Calculated properties

r2SCAN+rVV10 gives the reaction Ge-O + HF → Ge-F + H-O of one molecule with one Ge-O bond in GeO2 in non-crystalline form (at one 1.75 Å bond picked as typical, with the attacked Ge bonded to 4 O, and the leaving O to 2 Ge at an angle of 132° to the bond, at the transition state) (remark: a learned potential made the glass; other bonds change too; the attacked bond doesn't fully break) a Bader effective charge of the Ge being attacked of 2.49 e, a partial charge (Bader) on the leaving O of -1.29 e, a QTAIM charge of the molecule's F atom of -0.77 e and a Bader charge q(H) of the transferred atom of 0.70 e.